Computed values

compound; space group; case; functional; remark; result
monoclinic HfO2; -; P in an interstitial position (P_i), N_defect = 1e20 cm^-3, charge state +3, free-carrier scattering omitted; r2SCAN + T-matrix and Boltzmann transport; "this method missed its lab check on dopants that give free carriers; the defect's scattering is probably a little low; the host's anharmonic force constants fit less well than usual"; "average phonon-defect relaxation rate 1/τ at 1.5 THz, force-constant change only 6.7 ns⁻¹; average phonon-defect relaxation rate 1/τ at 2 THz, force-constant change only 25 ns⁻¹; average phonon-defect relaxation rate 1/τ at 3 THz, force-constant change only 110 ns⁻¹; average phonon-defect relaxation rate 1/τ at 4 THz, force-constant change only 150 ns⁻¹; average phonon-defect relaxation rate 1/τ at 6 THz, force-constant change only 160 ns⁻¹; average phonon-defect relaxation rate 1/τ at 8 THz, force-constant change only 200 ns⁻¹"
α-Ga2O3; R-3c; Cu replacing Ga (CuGa), neutral defect with 2 unpaired electrons, concentration 1 × 10²⁰ cm⁻³; PBEsol (partly with r2SCAN force constants) + T-matrix and Boltzmann transport; "the same calculation in r2SCAN missed its lab check; leaves out scattering by the defect's spin or reorientation"; "average phonon-defect relaxation rate 1/τ at 1.5 THz, force-constant change only 0.13 ns⁻¹; average phonon-defect relaxation rate 1/τ at 2 THz, force-constant change only 0.45 ns⁻¹; average phonon-defect relaxation rate 1/τ at 3 THz, force-constant change only 3.2 ns⁻¹; average phonon-defect relaxation rate 1/τ at 4 THz, force-constant change only 13 ns⁻¹; average phonon-defect relaxation rate 1/τ at 6 THz, force-constant change only 11 ns⁻¹; average phonon-defect relaxation rate 1/τ at 8 THz, force-constant change only 18 ns⁻¹"
4H-SiC; -; Ca replacing C (CaC), 4H, Ca substituting for C(h) in an off-center geometry, charge +3, 1 unpaired electron, [Ca_C] = 1e20 cm⁻³, free-carrier scattering not included; PBEsol (partly with r2SCAN force constants) + T-matrix and Boltzmann transport; "the same calculation in r2SCAN missed its lab check on dopants that give free carriers; the defect's scattering is probably a little low; leaves out scattering by the defect's spin or reorientation; rough, as its electronic state depends on the k-points"; "average phonon-defect relaxation rate 1/τ at 2 THz, force-constant change only 1.2 ns⁻¹; average phonon-defect relaxation rate 1/τ at 3 THz, force-constant change only 23 ns⁻¹; average phonon-defect relaxation rate 1/τ at 4 THz, force-constant change only 160 ns⁻¹; average phonon-defect relaxation rate 1/τ at 6 THz, force-constant change only 150 ns⁻¹; average phonon-defect relaxation rate 1/τ at 8 THz, force-constant change only 200 ns⁻¹; average phonon-defect relaxation rate 1/τ at 12 THz, force-constant change only 170 ns⁻¹"
GaInZnO4; R3m; Ag replacing Zn (AgZn), ordered approximant, net defect charge +1 e, 1×10²⁶ defects/m³, e-ph scattering omitted; r2SCAN + T-matrix and Boltzmann transport; "this method missed its lab check on dopants that give free carriers; the defect's scattering is probably a little low; the real, disordered material conducts heat much less well"; "average phonon-defect relaxation rate 1/τ at 0.5 THz, force-constant change only 0.044 ns⁻¹; average phonon-defect relaxation rate 1/τ at 1 THz, force-constant change only 0.77 ns⁻¹; average phonon-defect relaxation rate 1/τ at 1.5 THz, force-constant change only 5.5 ns⁻¹; average phonon-defect relaxation rate 1/τ at 2 THz, force-constant change only 38 ns⁻¹; average phonon-defect relaxation rate 1/τ at 3 THz, force-constant change only 69 ns⁻¹; average phonon-defect relaxation rate 1/τ at 4 THz, force-constant change only 48 ns⁻¹"
bixbyite In2O3; Ia-3; Gd replacing In (GdIn), In site with C2 symmetry, neutral charge state, defect concentration 1 × 10²⁰ cm⁻³; HSE06 (partly with r2SCAN force constants) + T-matrix and Boltzmann transport; the same calculation in r2SCAN missed its lab check; "average phonon-defect relaxation rate 1/τ at 0.5 THz, force-constant change only 0.0034 ns⁻¹; average phonon-defect relaxation rate 1/τ at 1 THz, force-constant change only 0.053 ns⁻¹; average phonon-defect relaxation rate 1/τ at 1.5 THz, force-constant change only 0.29 ns⁻¹; average phonon-defect relaxation rate 1/τ at 2 THz, force-constant change only 1.2 ns⁻¹; average phonon-defect relaxation rate 1/τ at 3 THz, force-constant change only 8.9 ns⁻¹; average phonon-defect relaxation rate 1/τ at 4 THz, force-constant change only 8.6 ns⁻¹"